Simulation summary

P [R-3m] (uniaxial strain ∥ [0001]: +2.4%, transverse dimensions constant) was studied in LDA, where its E_strained − E_unstrained equals 0.942 meV atom⁻¹ and its σ (uniaxial, tension positive) equals 0.532 GPa. CdAl2O4 [Imma] (+4.5% biaxial strain in the (001) plane) was studied in MACE-MPA-0 (machine-learned potential), where its E_strained − E_unstrained equals 29.43 meV atom⁻¹ and its mean in-plane stress σ∥ (positive = tensile) equals 8.861 GPa. Ca3SiO [Imma] (+1% [100] uniaxial strain) was studied in LDA, where its E_strained − E_unstrained equals 0.821 meV atom⁻¹ and its σ (uniaxial, tension positive) equals 1.353 GPa. Within PET-OMat-S (machine-learned potential), Hf5RhRu4 [P4/mmm] (-1% biaxial strain in the (001) plane) is found to have an E_strained − E_unstrained of 3.777 meV atom⁻¹ and a mean in-plane stress σ∥ (positive = tensile) of -3.498 GPa. W7Ta [P4/mmm] ((100)-plane biaxial strain: +2%, cell clamped out of plane) was studied in PET-MAD-S 1.6 (machine-learned potential), where its E_strained − E_unstrained equals 20.18 meV atom⁻¹ and its mean in-plane stress σ∥ (positive = tensile) equals 9.589 GPa. Within SevenNet-0+D3(BJ) (machine-learned potential), MgHgGe2P4 [I-4] (-1.2% uniaxial strain along [001]) is found to have an E_strained − E_unstrained of 0.310 meV atom⁻¹ and a σ (uniaxial, tension positive) of -0.373 GPa. Within PET-MAD-S 1.6 (machine-learned potential), a two-dimensional crystal of Ge2SeTe (uniaxially strained by +1.5% along a shortest lattice vector) (remark: doubtful: it relaxed to a cell whose proportions differ from the given one's by over 8%) is found to have an E_strained − E_unstrained of 1.317 meV atom⁻¹ and a 2D uniaxial stress σ (positive in tension) of 0.471 N/m. Within rigid-ion Morse (force field), orthorhombic ZrSrO3 [Pnma] (uniaxial strain ∥ [100]: +2.4%, transverse dimensions constant) is found to have an E_strained − E_unstrained of 6.620 meV atom⁻¹ and a σ (uniaxial, tension positive) of 6.201 GPa.